{"compound": "Pd3FeTi4", "space_group": "P4/mmm", "system": "(110) face, t_film = 4.0 Å", "method": "LDA", "magnetization M [μB/atom]": 0.22}
{"compound": "MgZr6Al", "space_group": "P4/mmm", "system": "Mn substituting for Mg, 1 in 4", "method": "r²SCAN", "average DOS within approximately ±0.4 eV of the Fermi level [states/eV per atom]": 0.907, "spin polarisation in the vicinity of the Fermi level [%]": 1.41, "largest local spin magnetic moment μ_spin [μB]": 4.249}